PBEsol gives Zr2SrBaO6 (space group Amm2) (under biaxial strain of -1% in the (001) plane) an atomic volume of 14 Å³/atom.
LDA gives Na6CS (space group Pmmm) (at 4.5 GPa) a mean density of states in a window of roughly ±0.2 eV centred on EF of 0.294 states/eV per atom.
LDA predicts that Sn2NiCo (space group Pmm2) (remark: doubtful: it includes the strain energy of another functional's geometry) has a heat of formation of 0.1 eV per atom.
PBE gives AlIn3O6 (space group R3) a heat of formation of -1.8 eV per atom.
GW (G₀W₀@PBE) predicts that wurtzite MgSe (space group P63mc) (under +3.6% shear between [0001] and [11-20]) has a calculated band gap of 4.1 eV. As measured, unstrained MgSe (zincblende, F-43m) has a band gap of 4.0 eV.
PBEsol predicts that GeSi2O6 (space group C2) (+1.2% uniaxial strain along [001]) (remark: doubtful) has a directionally averaged hole effective mass (harmonic mean) of 3.627 m_0.
PBEsol predicts that InBN2 (space group R3m) has an effective mass of electrons of 0.17 m_0.
PBEsol predicts that ZnCd2Te3 (space group Imm2) (remark: without LO-TO splitting) has a highest Γ-point phonon frequency of 176 cm^-1.
PBEsol gives Ca2SnZrO6 (space group Fm-3m) (at 10 GPa) (remark: without LO-TO splitting) a highest Γ-point phonon frequency of 942 cm^-1.
LDA gives hcp Ag (space group P63/mmc) (remark: without LO-TO splitting) a highest Γ-point phonon frequency of 188 cm^-1.
r²SCAN predicts that TaSbO5 (space group I4mm) has a calculated band gap of 2.2 eV.
PBEsol gives Mn4Na4PAs3 (space group P4mm) ((100)-plane biaxial strain: +1.6%, cell clamped out of plane) a largest local magnetic moment (spin contribution) of 3.339 Bohr magnetons, an elastic strain energy of 2.775 meV atom⁻¹ and an average in-plane stress (tensile positive) of 1.573 GPa.
r²SCAN gives an ultrathin sheet of MoSeTe (remark: doubtful) an ionisation energy of 5.7 eV.
PBE gives ErS (space group P63/mmc) a net spin moment of 1.2 Bohr magnetons per atom.
mBJ predicts that TiZrSn2O6 (space group P4/mmm) has a directionally averaged hole effective mass (harmonic mean) of 0.443 m_0.
r²SCAN gives SnC (space group P63mc) a mass per unit volume of 6.745 g/cm^3, an avg. NN distance rNN of 2.185 Å, a unit-cell parameter a of 3.569 Å, a cell length c of 11.67 Å and a ⟨dNN⟩ (Sn site, 4-fold coordination) of 2.186 Å.
PBE gives TaZrCSi (space group R3m) a mean density of states in a window of roughly ±0.2 eV centred on EF of 0.640 states/eV per atom and a Fermi velocity averaged over the Fermi surface of 4.071 10⁵ m/s.
SCAN gives 2H-SiC (space group P63mc) (wurtzite-type initial configuration) (remark: doubtful: it includes the strain energy of another functional's geometry) a relative energy vs. the P3m1 polymorph of 4.71 meV atom⁻¹.
PBEsol gives MoVC2 (space group R-3m) an in-plane ρλ product of 5.998 10⁻¹⁶ Ω m² and a (ρλ)_c of 6.017 10⁻¹⁶ Ω m².
r2SCAN+rVV10 gives PdPtTe2S2 (space group Pm) (remark: doubtful: it includes the strain energy of another functional's geometry) a heat of formation of -0.4 eV per atom.
LDA gives Se (space group C2/m) a Fermi velocity averaged over the Fermi surface of 7.712 10⁵ m/s.
PBE gives Al3Cu3Ni2 (space group P4mm) (remark: doubtful: it includes the strain energy of another functional's geometry) a heat of formation of -0.2 eV per atom.
PBEsol gives GaIn4As5 (space group Imm2) (under +2.25% shear between [010] and [100]) an elastic strain energy of 0.774 meV atom⁻¹ and a τ_shear of 0.422 GPa.
WC predicts that Cu4Ni (space group R-3m) (uniaxial [0001] strain of -1.2%) has a mean density of states in a window of roughly ±0.2 eV centred on EF of 0.470 states/eV per atom.